DFT results

r²SCAN+rVV10 predicts that Gd2Ni2Cl (space group P63/mmc) has a maximum local magnetic moment of 7.15 μB, a net magnetization of 0.00 T, a Fermi-level spin polarization magnitude of 0.00 % and an E(lowest non-FM order) − E(FM) of -7 meV per magnetic atom.